Simulation summary

ωB97M-V//ωB97X-D3(BJ) run on gas-phase ion-pair formation e⁻ + HNEtMe → NHEt⁺ (rearranged) + CH3⁻ + e⁻, parent molecule: ethylmethylamine (remark: not checked against measurements) finished: Eth (thermochemical, 0 K) = 8.66 eV
r2SCAN+rVV10 + harmonic transition-state theory on rescaled rev-vdW-DF2 geometries and vibrations run on outward H diffusion at Pd(111), from the most stable absorbed state of H at depth 2.15–4.3 Å to that at depth ≤ 2.15 Å, at 1.7 atoms/nm², tunneling ignored finished: log₁₀(k/s⁻¹) at 200 °C = 9.7, log₁₀(k/s⁻¹) at 300 °C = 10.1, log₁₀(k/s⁻¹) at 400 °C = 10.4
hybrid DFT (HSE06) run on Si, N_Si–Au_Si complex, charge 0, spin 1, about C3v symmetry, nucleus: Au with 3 Si at 2.41 Å, part of the defect and with the most spin (remark: the ground state is unsure) finished: site spin magnetisation (Voronoi-cell integration) = 0.393 electrons, spin-up minus spin-down s occupation in the atom's PAW sphere = -0.010 electrons, site-projected net spin of p character (PAW sphere) = 0.176 electrons, integrated d spin density inside the atomic PAW sphere = 0.083 electrons
a collision-limit estimate on r2SCAN-D4//PBE0-D3(BJ) run on the gas-phase reaction Y(tBu)Cl2 → YCl2 + tBu (remark: not checked against measurements) finished: upper limit of log10 k∞ (k∞ in s⁻¹) at 200 °C = -5.5, upper limit of log10 k∞ (k∞ in s⁻¹) at 300 °C = -1.2, upper limit of log10 k∞ (k∞ in s⁻¹) at 400 °C = 1.8
DD-PBE0 run on oxygen vacancy (V_O) in amorphous gallium zinc oxide with Ga:Zn = 1:2, sample #7, 156 atoms (remark: a learned potential made the glass; not checked against measurements; the highest saddle's energy is only estimated; corrected for the glass's own relaxation) finished: Em (long-range, from the deepest site), q = +2 = 1.69 eV
ωB97M-V//r2SCAN+rVV10 run on Si(001)-2x1:H containing one C atom in the subsurface position right below the reaction site, reaction Ge2H6(g) + H* → GeH3* + GeH4(g) (exchange with a surface group; the molecule's Ge atom gives one of its own H atoms to the leaving group, and takes the surface's) at a surface Si atom, 2.36 nm² supercell (remark: not checked against measurements) finished: energy barrier measured from the adsorbed state = 1.76 eV, apparent activation energy (TS relative to the separated reactants) = 1.29 eV, barrier for the back reaction of the adsorbed products = 1.64 eV, ΔE‡_overall, largest rise from any state to a subsequent one, desorption step included = 1.76 eV
ωB97M-V//r2SCAN+rVV10 run on NH2/NH-terminated amorphous Si3N4 (4.3 NH2/nm², 4.3 NH/nm²), reaction N-H* + Hf(NMe2)4 → N-Hf(NMe2)3* + HNMe2 (Hf(NMe2)4 = tetrakis(dimethylamido)hafnium) at a full inhibitor layer of 2,2,6,6-tetramethyl-3,5-heptanedione (enol) (bound by Hthd + NH2* → C11H19O2* + NH3; 1.7 per nm²), less one molecule per cell,, surface cell area 1.16 nm² (remark: not checked against measurements; its edge-sharing tetrahedra may be unusually reactive; one patch of a glass that a learned potential made; the reference layer relaxed to a lower form; the slab has a lower form) finished: apparent barrier (transition state vs. separated reactants) = -0.14 eV, reaction barrier from the adsorbed state = 1.04 eV, ETS(inhibited) − ETS(uninhibited), each at its best site = 0.85 eV, E(adsorbed products) − E(separated reactants) = -1.19 eV, energy of the separated products relative to the separated reactants = -0.58 eV
PBE0-D3(BJ)/SMD//B3LYP-D4 run on water-induced Ga–O bond scission in aqueous Ga(OH)2(H2O)-OGa(OH)2(H2O) (a molecular model of Ga2O3), hydrolytic cleavage in neat water with 3 additional explicit waters (remark: this method missed its lab check; the change with temperature is unreliable; the metal has fewer neighbors than in many solids, so may react far more easily than its film; the metal may hold too few waters; ωB97M-V's barriers on metals are below measured ones; forms with a further bridge, which can be much lower, were left out) finished: log10 of the Eyring rate constant per bond (s⁻¹) in pure water at 80 °C = 7.3, log10 of the Eyring rate constant per bond (s⁻¹) in pure water at 160 °C = 6.7
harmonic transition-state theory on r2SCAN+rVV10//rev-vdW-DF2 run on elementary step CH3CHCH2* + * → CH3CHCH* + H* on RuAl(100) with Al termination (remark: the same calculation in rev-vdW-DF2 missed its lab check on barriers) finished: base-10 logarithm of the forward reaction rate constant in s⁻¹ at 200 °C = 3.0, base-10 logarithm of the forward reaction rate constant in s⁻¹ at 300 °C = 4.7, base-10 logarithm of the forward reaction rate constant in s⁻¹ at 400 °C = 5.9, log10 of the reverse rate coefficient in s⁻¹ per surface site at 300 °C, for unit coverages of the reacting species = 7.2, log10 of the reactive uptake coefficient per gas-surface collision at T = 300 °C = -6.4
transition-state theory on rev-vdW-DF2//r2SCAN+rVV10 run on clean W(110) surface, reaction MoCl5 → MoCl4* + Cl* at a full inhibitor layer of benzotriazole (bound by benzotriazole → C6H5N3*; 2.0 per nm²), less one molecule per cell,, 10 Pa gas pressure, 1.48 nm² cell (remark: not checked against measurements; with estimated vibrations) finished: Arrhenius activation energy of the reaction from the adsorbed state at 400 °C = 0.27 eV, lg(k/s⁻¹) for the reaction starting from the adsorbed state, 400 °C = 11.2, log10 of the rate constant of the reverse reaction in s⁻¹ at 400 °C = 11.4, log10 of forward reaction events per site per second at 400 °C, disregarding the reverse reaction = 4.1
transition-state theory on optB88-vdW//r2SCAN+rVV10 run on bare TiN(100) surface, reaction [C4H10O3P]* + Mo(PhEt)2 → [C4H10O3P]Mo(PhEt)* + PhEt (Mo(PhEt)2 = bis(ethylbenzene)molybdenum) at a full inhibitor layer of butylphosphonic acid (bound by BuPO3H2 → PC4H10O3* + ½ H2; 5.6 per nm²), less one molecule per cell,, 10 Pa gas pressure, 1.78 nm² cell (remark: not checked against measurements; from a constrained structure, not a true saddle; its electronic state is in doubt; with estimated vibrations) finished: lg(k/s⁻¹) for the reaction starting from the adsorbed state, 250 °C = -39.0
CCSD(T)//PBE0-D3(BJ) run on gas-phase reaction AlH3(py) → AlH3 + pyridine, py: pyridine finished: bond dissociation energy at 298 K (as an enthalpy) = 125.2 kJ mol⁻¹